Computed values

BiCdIO₂ in P4/nmm by r2SCAN+rVV10 → density 7.55 g/cm³, energy above competing phases 206 meV/atom, cohesive energy 3.19 eV/atom, states at Fermi level 0.17 per eV per atom
O₅Sb₂ in C2/c by r²SCAN → density 6.65 g/cm³, energy above competing phases -127 meV/atom, cohesive energy 4.17 eV/atom [expt.: density = 6.7 g/cm³, cohesive energy = 4.2 eV per atom]
In₂Po₂Te in Cc by r2SCAN+rVV10 → volume 37.8 Å³/atom
HfLa₂MgO₆ in P2₁/c by GGA-PBE → magnetic moment 0.00 μB/atom